Relaxed structures from a DFT study of P on Si's site at the Si core of the 90° Shockley partial in SiC (F-43m)

They can include metastable forms and reference structures, such as a clean host or a free molecule. Learned potentials proposed many of the starting structures, and made any amorphous part.

The defect in the dipole's cell (C288PSi287, net moment 1 μB), relaxed in r2SCAN:
576
Lattice="15.0888 -15.1411 0.0158 16.9147 15.1411 -0.0209 0 0 12.3218" pbc="T T T"
Si 17.457 -12.283 0.011
C 12.053 -10.414 0.01
Si 13.834 -9.776 0.009
C 8.441 -7.882 0.016
C 13.821 -7.881 0.006
Si 15.606 -7.252 0.005
C 15.642 -5.363 0.005
C 20.926 -5.381 0.006
Si 22.698 -4.786 0.022
Si 6.599 -4.698 0.01
Si 17.429 -4.732 0.003
C 22.751 -2.902 0.024
C 27.845 -2.918 0.007
C 6.525 -2.803 0.004
C 12.191 -2.821 0.002
C 17.536 -2.844 0.001
Si 2.874 -2.196 0.011
Si 14.035 -2.2 0.003
C 2.617 -0.308 0.032
C 14.296 -0.313 0.004
Si 0.809 0.323 0.004
Si 6.053 0.363 0.017
C 16.282 2.214 -0.001
C 27.267 2.158 0.005
C 11.074 2.287 0.005
Si 18.085 2.845 -0.005
Si 29.042 2.831 -0.007
Si 12.844 2.892 0.002
C 18.156 4.736 0.001
C 23.549 4.683 0.029
C 12.86 4.752 0.006
Si 25.35 5.331 0.004
Si 14.632 5.374 0.003
Si 19.952 5.356 0.005
C 9.341 7.238 -0.002
C 14.634 7.251 0.006
C 19.967 7.255 0.002
Si 11.105 7.85 0.02
Si 16.401 7.886 0
Si 21.756 7.887 0.007
C 11.081 9.712 0.048
C 16.363 9.774 -0.004
C 21.731 9.791 -0.004
Si 12.827 10.354 0.006
Si 18.127 10.409 -0.007
C 18.03 12.299 -0.015
Si 14.47 12.908 -0.018
P 10.899 0.499 0.144
Si 23.542 2.756 0.065
Si 24.521 -2.324 0.171
C 25.056 -0.5 0.606
Si 8.79 0.502 1.17
C 26.59 -0.494 1.316
C 9.405 -2.737 1.445
C 13.052 -12.934 1.546
Si 14.813 -12.293 1.55
C 14.737 -10.404 1.548
C 20.031 -10.367 1.53
Si 16.504 -9.769 1.547
C 11.128 -7.886 1.546
C 16.489 -7.883 1.545
C 21.776 -7.884 1.538
Si 12.927 -7.252 1.548
Si 18.259 -7.248 1.544
C 18.29 -5.368 1.544
C 7.548 -5.299 1.546
C 12.963 -5.349 1.547
Si 20.064 -4.752 1.546
Si 9.364 -4.67 1.508
Si 14.771 -4.728 1.545
C 20.147 -2.869 1.54
C 14.877 -2.836 1.547
Si 11.32 -2.161 1.515
Si 16.695 -2.203 1.54
C 22.171 -0.382 1.49
C 11.734 -0.257 1.542
C 16.935 -0.317 1.527
Si 18.762 0.313 1.498
Si 30.172 0.313 1.511
C 3.262 2.229 1.533
C 13.653 2.224 1.544
C 18.962 2.201 1.529
C 8.462 2.305 1.455
Si 20.795 2.805 1.534
Si 4.981 2.906 1.516
Si 10.205 2.948 1.545
Si 15.437 2.855 1.541
C 15.498 4.739 1.543
C 20.847 4.711 1.543
C 26.243 4.667 1.539
C 10.225 4.786 1.534
Si 6.695 5.402 1.507
Si 11.995 5.38 1.547
Si 17.279 5.37 1.541
C 17.292 7.261 1.541
C 22.667 7.253 1.549
Si 13.75 7.872 1.548
Si 19.073 7.892 1.54
C 13.714 9.748 1.549
C 19.041 9.789 1.536
Si 15.463 10.395 1.537
Si 20.821 10.43 1.535
C 15.37 12.281 1.524
Si 17.108 12.931 1.523
C 16.887 14.822 1.518
Si 11.129 -9.803 1.551
Si 23.546 -7.294 1.55
Si 7.543 -7.234 1.558
C 23.542 -5.448 1.559
Si 25.291 -4.839 1.625
C 3.825 -2.812 1.555
Si 21.922 -2.272 1.554
Si 26.964 -2.33 1.555
Si 5.609 -2.146 1.567
C 5.341 -0.257 1.611
Si 3.479 0.345 1.563
Si 13.518 0.342 1.554
Si 26.267 2.728 1.552
Si 22.654 5.329 1.567
C 11.99 7.24 1.557
C 25.262 -2.996 1.715
C 24.383 2.108 1.657
Si 23.918 0.233 1.869
C 9.106 -0.276 2.872
Si 8.597 -2.115 3.019
C 29.278 -0.336 3.011
Si 21.338 0.269 3.019
Si 27.4 0.265 2.963
Si 7.58 2.944 3.017
C 7.584 4.796 3.038
C 15.715 -12.925 3.088
Si 17.463 -12.284 3.092
C 12.049 -10.421 3.088
C 17.395 -10.401 3.087
Si 13.832 -9.78 3.087
Si 19.148 -9.758 3.081
C 8.441 -7.883 3.096
C 13.821 -7.885 3.086
C 19.13 -7.887 3.082
Si 15.605 -7.254 3.085
Si 20.894 -7.273 3.08
Si 10.236 -7.231 3.083
C 15.642 -5.364 3.084
C 20.902 -5.417 3.085
C 10.255 -5.301 3.069
Si 22.668 -4.846 3.092
Si 12.076 -4.699 3.083
Si 17.429 -4.732 3.083
Si 6.652 -4.641 3.093
C 22.674 -3.02 3.09
C 27.848 -2.904 3.102
C 12.156 -2.787 3.087
C 17.532 -2.847 3.081
C 6.647 -2.669 3.09
Si 2.867 -2.198 3.088
Si 14.024 -2.19 3.088
Si 19.322 -2.222 3.078
C 2.625 -0.306 3.086
C 14.284 -0.309 3.106
C 19.544 -0.334 3.057
Si 0.821 0.324 3.07
Si 16.103 0.324 3.084
Si 10.866 0.366 3.102
C 11.022 2.245 3.068
C 16.287 2.213 3.079
C 21.658 2.157 3.097
C 27.242 2.164 3.065
C 5.827 2.35 3.066
Si 18.09 2.842 3.074
Si 29.031 2.82 3.06
Si 12.801 2.86 3.083
C 12.851 4.737 3.085
C 18.161 4.737 3.078
C 23.546 4.682 3.128
Si 25.351 5.328 3.086
Si 9.345 5.397 3.075
Si 14.625 5.366 3.084
Si 19.958 5.359 3.083
C 9.34 7.248 3.081
C 14.631 7.246 3.086
C 19.977 7.266 3.08
Si 11.109 7.846 3.103
Si 16.399 7.884 3.081
Si 21.771 7.904 3.085
C 11.091 9.698 3.129
C 16.36 9.771 3.077
C 21.762 9.83 3.075
Si 12.827 10.358 3.095
Si 18.125 10.407 3.074
C 18.026 12.297 3.064
Si 14.464 12.917 3.056
Si 6.012 0.499 3.214
Si 23.531 2.758 3.186
Si 24.355 -2.348 3.268
C 23.844 -0.515 3.732
Si 8.11 0.51 4.243
C 22.303 -0.503 4.405
C 26.733 -0.381 4.548
C 8.444 2.318 4.547
C 13.038 -12.938 4.622
Si 14.807 -12.298 4.627
C 14.733 -10.407 4.629
C 20.031 -10.364 4.629
Si 11.147 -9.78 4.629
Si 16.502 -9.771 4.627
C 11.138 -7.872 4.623
C 16.486 -7.886 4.626
C 21.779 -7.883 4.62
Si 18.256 -7.252 4.623
Si 23.547 -7.285 4.638
Si 7.543 -7.233 4.637
Si 12.931 -7.243 4.623
C 18.284 -5.375 4.624
C 23.544 -5.431 4.645
C 7.549 -5.301 4.632
C 12.966 -5.344 4.619
Si 20.058 -4.765 4.623
Si 9.363 -4.665 4.621
Si 14.771 -4.726 4.624
C 20.133 -2.892 4.621
C 3.808 -2.831 4.622
C 14.879 -2.838 4.623
C 9.401 -2.733 4.616
Si 21.904 -2.329 4.612
Si 26.958 -2.273 4.632
Si 16.694 -2.202 4.62
Si 5.575 -2.147 4.628
C 16.933 -0.317 4.62
Si 3.418 0.336 4.645
Si 13.441 0.344 4.648
Si 18.739 0.317 4.603
Si 30.152 0.31 4.57
C 3.255 2.23 4.621
C 13.641 2.223 4.623
C 18.949 2.207 4.617
Si 15.429 2.849 4.619
Si 20.775 2.82 4.621
Si 26.337 2.807 4.637
Si 4.979 2.911 4.619
Si 10.198 2.906 4.607
C 15.496 4.737 4.622
C 20.84 4.721 4.627
C 26.278 4.712 4.622
C 10.219 4.767 4.611
Si 22.647 5.341 4.649
Si 6.699 5.399 4.593
Si 11.988 5.372 4.629
Si 17.279 5.366 4.62
C 11.989 7.236 4.639
C 17.291 7.257 4.62
C 22.664 7.26 4.63
Si 13.75 7.868 4.628
Si 19.071 7.887 4.62
C 13.717 9.742 4.628
C 19.037 9.782 4.613
Si 15.463 10.397 4.616
Si 20.815 10.421 4.614
C 15.369 12.287 4.602
Si 17.11 12.932 4.602
C 16.889 14.825 4.584
Si 25.3 -4.827 4.684
C 25.277 -2.976 4.74
Si 11.291 -2.153 4.652
C 5.165 -0.282 4.68
C 11.576 -0.267 4.691
C 24.556 2.141 4.741
Si 24.987 0.259 4.954
C 7.829 -0.284 5.952
Si 21.51 0.26 6.049
Si 8.32 -2.14 6.092
C 19.63 -0.337 6.103
C 29.361 -0.339 6.126
Si 27.566 0.264 6.081
C 21.689 2.158 6.138
C 5.876 2.256 6.143
Si 7.588 2.933 6.101
C 7.581 4.788 6.127
Si 9.346 5.388 6.149
C 18.031 12.3 6.145
Si 14.47 12.908 6.143
C 15.709 -12.925 6.17
Si 17.457 -12.283 6.171
C 12.053 -10.413 6.171
C 17.395 -10.396 6.168
Si 13.834 -9.774 6.17
Si 19.147 -9.741 6.162
C 8.442 -7.881 6.177
C 13.82 -7.878 6.167
C 19.136 -7.869 6.163
Si 15.605 -7.25 6.166
Si 20.905 -7.254 6.161
Si 10.239 -7.24 6.164
C 15.64 -5.361 6.166
C 20.926 -5.382 6.167
C 10.269 -5.326 6.15
Si 22.699 -4.787 6.183
Si 6.6 -4.697 6.171
Si 12.087 -4.711 6.162
Si 17.428 -4.731 6.164
C 22.752 -2.902 6.185
C 27.845 -2.917 6.168
C 6.526 -2.803 6.165
C 12.19 -2.818 6.162
C 17.533 -2.843 6.162
Si 2.874 -2.196 6.171
Si 14.03 -2.196 6.164
Si 19.332 -2.219 6.153
C 2.617 -0.308 6.192
C 14.29 -0.312 6.165
Si 0.81 0.323 6.164
Si 16.093 0.326 6.153
Si 6.052 0.362 6.175
C 16.28 2.213 6.16
C 27.267 2.158 6.166
C 11.075 2.344 6.157
Si 18.082 2.844 6.156
Si 23.542 2.757 6.226
Si 29.042 2.831 6.154
Si 12.83 2.9 6.163
C 18.155 4.736 6.162
C 23.549 4.683 6.189
C 12.87 4.764 6.167
Si 25.35 5.332 6.165
Si 14.634 5.378 6.164
Si 19.952 5.356 6.166
C 9.341 7.24 6.159
C 14.638 7.256 6.167
C 19.968 7.255 6.163
Si 11.106 7.852 6.181
Si 16.403 7.889 6.161
Si 21.756 7.888 6.167
C 11.082 9.714 6.208
C 16.364 9.776 6.157
C 21.731 9.791 6.157
Si 12.828 10.355 6.167
Si 18.128 10.41 6.153
Si 24.521 -2.324 6.332
Si 10.915 0.499 6.304
C 25.056 -0.5 6.767
Si 8.816 0.501 7.322
C 26.59 -0.494 7.477
C 9.407 -2.733 7.609
C 8.451 2.315 7.625
C 13.052 -12.934 7.707
Si 14.813 -12.293 7.71
C 14.737 -10.404 7.709
C 20.032 -10.367 7.691
Si 11.129 -9.802 7.712
Si 16.504 -9.769 7.708
C 11.128 -7.885 7.707
C 16.489 -7.883 7.706
C 21.776 -7.884 7.699
Si 23.547 -7.295 7.713
Si 7.544 -7.232 7.719
Si 12.926 -7.249 7.71
Si 18.259 -7.248 7.704
C 18.29 -5.368 7.704
C 23.542 -5.448 7.721
C 7.549 -5.298 7.707
C 12.961 -5.345 7.71
Si 20.064 -4.752 7.706
Si 9.365 -4.663 7.669
Si 14.769 -4.726 7.707
C 20.147 -2.869 7.7
C 3.825 -2.812 7.716
C 14.873 -2.834 7.71
Si 21.921 -2.272 7.714
Si 26.964 -2.33 7.716
Si 16.692 -2.202 7.702
Si 5.61 -2.146 7.727
Si 11.332 -2.149 7.688
C 22.17 -0.382 7.65
C 16.932 -0.316 7.688
Si 3.48 0.344 7.723
Si 13.503 0.331 7.723
Si 18.759 0.313 7.659
Si 30.173 0.313 7.672
C 3.261 2.229 7.693
C 13.651 2.221 7.704
C 18.962 2.201 7.69
Si 26.267 2.728 7.713
Si 20.795 2.805 7.695
Si 4.982 2.905 7.676
Si 10.201 2.947 7.685
Si 15.431 2.852 7.702
C 15.498 4.738 7.704
C 20.847 4.711 7.704
C 26.243 4.667 7.7
C 10.222 4.793 7.701
Si 22.654 5.329 7.728
Si 6.697 5.402 7.668
Si 11.993 5.382 7.706
Si 17.279 5.369 7.702
C 11.99 7.243 7.718
C 17.292 7.261 7.702
C 22.667 7.253 7.71
Si 13.75 7.873 7.708
Si 19.073 7.891 7.701
C 13.714 9.749 7.71
C 19.041 9.789 7.697
Si 15.463 10.396 7.697
Si 20.821 10.43 7.696
C 15.371 12.281 7.685
Si 17.109 12.931 7.684
C 16.888 14.822 7.679
Si 25.291 -4.839 7.787
C 5.34 -0.258 7.772
C 11.758 -0.296 7.764
C 24.383 2.108 7.817
C 25.263 -2.996 7.876
Si 23.918 0.232 8.03
C 9.093 -0.28 9.054
Si 27.4 0.265 9.124
C 15.715 -12.925 9.25
C 12.049 -10.421 9.249
C 17.395 -10.401 9.247
Si 13.832 -9.78 9.248
Si 19.148 -9.758 9.241
C 13.821 -7.885 9.247
C 19.131 -7.888 9.243
Si 15.605 -7.253 9.246
Si 20.894 -7.273 9.241
Si 10.235 -7.231 9.244
C 15.642 -5.364 9.245
C 20.902 -5.417 9.246
C 10.255 -5.302 9.232
Si 17.429 -4.732 9.244
C 17.532 -2.847 9.241
Si 2.867 -2.198 9.249
Si 19.322 -2.222 9.238
Si 8.595 -2.111 9.18
C 2.627 -0.306 9.248
C 19.545 -0.334 9.217
C 29.278 -0.336 9.172
Si 0.823 0.324 9.231
Si 16.106 0.324 9.249
Si 21.338 0.269 9.179
C 11.018 2.239 9.224
C 16.287 2.213 9.24
C 27.243 2.164 9.225
C 5.823 2.35 9.228
Si 18.09 2.842 9.234
Si 29.031 2.82 9.221
Si 7.576 2.947 9.17
Si 12.797 2.857 9.236
C 12.849 4.735 9.245
C 18.161 4.737 9.24
C 7.581 4.799 9.203
Si 25.351 5.328 9.247
Si 9.344 5.394 9.236
Si 14.624 5.365 9.243
Si 19.958 5.358 9.244
C 9.341 7.246 9.247
C 14.63 7.245 9.246
C 19.977 7.265 9.241
Si 16.398 7.883 9.242
Si 21.771 7.904 9.246
C 16.36 9.771 9.238
C 21.762 9.829 9.236
Si 18.124 10.407 9.234
C 18.026 12.297 9.225
Si 14.464 12.917 9.217
Si 17.464 -12.285 9.253
C 8.441 -7.884 9.257
Si 22.668 -4.846 9.253
Si 12.076 -4.7 9.252
Si 6.651 -4.641 9.253
C 22.674 -3.02 9.25
C 27.848 -2.904 9.263
C 12.156 -2.79 9.266
C 6.645 -2.67 9.252
Si 14.024 -2.189 9.254
C 14.292 -0.308 9.278
Si 10.856 0.358 9.254
C 21.659 2.157 9.257
Si 23.531 2.758 9.346
C 23.546 4.682 9.289
Si 11.109 7.846 9.264
C 11.091 9.697 9.291
Si 12.827 10.357 9.255
Si 24.355 -2.348 9.429
Si 6.012 0.5 9.373
C 23.844 -0.515 9.892
Si 8.103 0.508 10.403
C 22.303 -0.502 10.565
C 26.733 -0.381 10.709
Si 30.152 0.31 10.731
C 8.438 2.316 10.708
Si 10.188 2.894 10.749
C 16.889 14.825 10.745
C 13.038 -12.938 10.783
Si 14.807 -12.299 10.788
C 14.733 -10.408 10.789
C 20.03 -10.364 10.791
Si 11.148 -9.781 10.79
Si 16.502 -9.772 10.787
C 11.138 -7.873 10.784
C 16.486 -7.886 10.786
C 21.778 -7.881 10.782
Si 18.256 -7.253 10.784
Si 23.546 -7.284 10.799
Si 7.542 -7.235 10.798
Si 12.932 -7.247 10.785
C 18.285 -5.375 10.785
C 23.544 -5.431 10.806
C 7.548 -5.302 10.793
C 12.968 -5.349 10.783
Si 20.058 -4.765 10.784
Si 25.3 -4.827 10.845
Si 9.361 -4.671 10.782
Si 14.773 -4.729 10.786
C 20.133 -2.892 10.782
C 3.807 -2.831 10.784
C 14.883 -2.84 10.786
C 9.396 -2.739 10.78
Si 21.904 -2.328 10.773
Si 26.958 -2.273 10.793
Si 11.278 -2.164 10.825
Si 16.698 -2.203 10.781
Si 5.574 -2.149 10.787
C 5.17 -0.283 10.845
C 16.94 -0.318 10.782
Si 3.42 0.335 10.808
Si 18.743 0.316 10.765
Si 13.459 0.353 10.813
C 3.255 2.229 10.783
C 13.641 2.226 10.783
C 18.951 2.207 10.778
Si 20.776 2.82 10.782
Si 26.337 2.807 10.798
Si 4.977 2.911 10.78
Si 15.434 2.85 10.779
C 15.495 4.736 10.783
C 20.841 4.721 10.788
C 26.278 4.711 10.782
C 10.221 4.753 10.779
Si 22.647 5.34 10.81
Si 6.697 5.401 10.754
Si 11.988 5.368 10.786
Si 17.279 5.367 10.78
C 11.988 7.231 10.8
C 17.29 7.257 10.781
C 22.664 7.259 10.791
Si 13.749 7.866 10.788
Si 19.071 7.887 10.781
C 13.716 9.74 10.789
C 19.037 9.781 10.774
Si 15.462 10.396 10.777
Si 20.815 10.421 10.774
C 15.369 12.286 10.763
Si 17.109 12.932 10.762
C 25.277 -2.976 10.901
C 11.55 -0.243 10.905
C 24.556 2.141 10.902
Si 24.987 0.259 11.115
C 7.848 -0.282 12.122
Si 21.511 0.26 12.21
Si 27.566 0.264 12.242
C 15.709 -12.926 12.331
C 17.394 -10.397 12.329
Si 19.146 -9.741 12.323
C 19.136 -7.869 12.324
Si 20.904 -7.253 12.323
Si 10.239 -7.243 12.325
C 10.269 -5.329 12.311
Si 12.088 -4.718 12.323
Si 19.334 -2.219 12.314
Si 8.318 -2.148 12.252
C 19.634 -0.337 12.264
C 29.36 -0.339 12.287
Si 16.102 0.326 12.313
C 21.69 2.159 12.299
C 5.877 2.257 12.306
Si 7.587 2.936 12.256
C 7.581 4.787 12.289
Si 9.344 5.386 12.309
